DFT results

La$_{4}$Rh$_{12}$B$_{3}$As (Im-3m) was studied in r2SCAN, where its mean atomic volume equals 16 Å^3/atom.
InSn(BF$_{4}$)F$_{2}$ (C2) was studied in r2SCAN+rVV10, where its zz component of the B electric-field-gradient tensor in its principal axis system equals -0.30 ×10²¹ V/m², its EFG asymmetry parameter η at the B site equals 0.75, its magnitude of the B quadrupole coupling constant equals 0.298 MHz and its highest nuclear quadrupole resonance frequency of boron equals 0.162 MHz.
Within r2SCAN, YCoNiGe$_{2}$ (I-4m2) is found to have a modulus of elasticity in shear of 72.2 GPa, an elastic modulus of 182 GPa, a Poisson's ratio (μ) of 0.26, a crystal density of 7.34 g/cm³, a bulk modulus −V(∂P/∂V) of 126 GPa and a Ranganathan–Ostoja-Starzewski anisotropy index of 0.08.
W6Mn6C (Fd-3m) was studied in r2SCAN, where its electronic density of states N(E$_{F}$) with SO coupling equals 0.63 per eV per atom and its cohesive energy per atom with spin-orbit coupling (SOC) equals 5.52 eV atom⁻¹.
Ag5Au6Al (Cmmm) was studied in r2SCAN, where its ΔE$_{f}$ equals -0.1 eV atom⁻¹.
ScNb2Pt9 (P4/mmm) was studied in r2SCAN, where its mean atomic volume equals 16 Å^3/atom.
Within r2SCAN shifted to the HSE06 gap, GdYScSbO$_{7}$ (Imma) is found to have a static refractive index n(0) of 1.96, a high-frequency dielectric constant of 3.85, a n(589 nm) of 2.00, a Δn (long-wavelength limit) of 0.013, a double refraction for 589 nm light of 0.015 and an Abbe number of 43.
Cs$_{4}$LaCe$_{3}$S$_{8}$ (R-3m) was studied in r2SCAN+rVV10, where its electron mass m* in the basal (ab) plane equals 0.73 m0 and its electron effective mass along the c axis equals 0.71 m0.
Y2Sc4Te9 (P-3c1) was studied in r2SCAN+rVV10, where its pressure derivative of the band gap equals -53.0 meV/GPa, its computed slope of E$_{g}$ versus the natural logarithm of volume equals 2.76 eV, its computed logarithmic volume derivative of the minimum direct bandgap equals 2.46 eV and its bulk modulus −V(∂P/∂V) equals 52.1 GPa.
Within r2SCAN, MgZn$_{2}$Al$_{2}$ (I4/mmm) is found to have a Zn 3d electron count per atom (filled states) of 9.9, an occupied Zn 3d band center relative to the Fermi level of -7.72 eV, an Al 3p electron count per atom (filled states) of 2.8 and an occupied Al 3p band center relative to the Fermi level of -3.60 eV.
Within r2SCAN, zircon-type PrVO$_{4}$ is found to have a bulk modulus B$_{0}$ of 124 GPa.
Li$_{4}$TiIrO$_{6}$ (C2) was studied in r2SCAN, where its average volume of lithium atoms by Bader partitioning equals 2.9 Å3, its average volume of titanium atoms by Bader partitioning equals 6.8 Å3, its average volume of iridium atoms by Bader partitioning equals 12.0 Å3 and its average volume of oxygen atoms by Bader partitioning equals 12.7 Å3.
PdAsTe (P2$_{1}$3) was studied in HSE06, where its computed E$_{gap}$ equals 0.0 eV.
Within r2SCAN+rVV10, La$_{5}$AlSe$_{4}$ (I4/m) is found to have a (ρλ)_max (worst transport axis) of 32.6 ×10⁻¹⁶ Ω m².
Within r2SCAN+U, NaCo2F6 (C2/m) is found to have a Co 3d electron count per atom (filled states) of 6.9, an occupied Co 3d band center relative to the valence band maximum of -4.18 eV, a F 2p electron count per atom (filled states) of 5.7 and an occupied F 2p band center relative to the valence band maximum of -3.96 eV.
La$_{2}$PtZn$_{3}$ (Pmm2) was studied in r2SCAN, where its bulk modulus B$_{0}$ equals 70 GPa.